Computed values

With r²SCAN, we obtain for triclinic Zn₈CrTa₁₅N₃₂ (P1, #1) (remark: the magnetic order is undecided) a largest site-resolved magnetic moment of 0.89 Bohr magnetons, a magnetic polarization J of 0.02 T and an E(lowest non-FM order) − E(FM) of 0.0 meV per magnetic atom.